Simulation summary

Formula	Space group	Functional	Result
trigonal Al2GaInCl8	P-3m1	r²SCAN+rVV10	ΔH_f -1.50 eV per atom
Hf4MoC3N2	R-3m	r²SCAN	principal component of the electric field gradient at the molybdenum site -5.09 ×10²¹ V/m²; EFG asymmetry parameter η at the Mo site 0.00; Mo quadrupolar coupling magnitude 2.71 MHz; highest-frequency Mo NQR line 0.813 MHz; principal component of the electric field gradient at the nitrogen site -0.50 ×10²¹ V/m²; EFG asymmetry parameter η at the N site 0.00
trigonal MnHg2Te3	P3m1	r²SCAN	mean Mn spin moment together with the spin it induces in its surroundings 4.91 μB
orthorhombic In3RhMgLa	Pmma	r²SCAN	interband contribution to ε_2 at 0.5 eV 29; interband contribution to ε_2 at 0.75 eV 18; interband contribution to ε_2 at 1 eV 17; interband contribution to ε_2 at 1.25 eV 30; interband contribution to ε_2 at 1.5 eV 34; interband contribution to ε_2 at 2 eV 29
trigonal Ga2Zn4Ag3	P3m1	r²SCAN	reflectance at 450 nm 80 %; reflectance at 550 nm 79 %; reflectance at 633 nm 79 %; reflectance at 650 nm 80 %
orthorhombic NbTaMnO6	P21212	HSE06	calculated band gap 3.66 eV
tetragonal Pd2Mg4Ba	P42/mnm	r²SCAN	bare intraband plasma frequency ħω_p 4.43 eV; minimum Drude plasma frequency over polarization directions 4.03 eV; position of the lowest plasmon resonance 8.52 eV; −ε_1/ε_2 at 633 nm 0.72; percentage of solar radiation absorbed by an opaque slab 33 %; fraction of daylight transmitted by a 10-nm-thick film 35 %
Li3Cu3Ta2S8	I222	r²SCAN	electron effective mass along b 1.7 m_0; effective mass of electrons along the crystallographic a axis 2.8 m_0; effective electron mass in the c direction 7.8 m_0
orthorhombic FeMn7Ca6Sr2O24	Amm2	HSE06	magnitude of the largest Fe magnetic moment within atomic spheres 3.39 μB; magnitude of the largest Mn magnetic moment within atomic spheres 2.62 μB
tetragonal BiSbOS2	P4/nmm	r²SCAN+rVV10	linear pressure coefficient of E_g -18.5 meV/GPa; calculated dE_g/d ln V 1.17 eV; inverse volume compressibility 63.0 GPa
orthorhombic AuPtRhY	Pmmm	r²SCAN	ratio of absorption cross-section to particle volume for a small sphere suspended in water at wavelengths of 400 to 700 nm 10 μm²/μm³; ratio of absorption cross-section to particle volume for a small sphere suspended in water at wavelengths of 700 to 1350 nm 5.3 μm²/μm³
Sr3Pd2Al3	Pnma	r²SCAN	principal component of the electric field gradient at the palladium site -5.43 ×10²¹ V/m²; EFG asymmetry parameter η at the Pd site 0.44; Pd quadrupolar coupling magnitude 86.7 MHz; highest-frequency Pd NQR line 25.1 MHz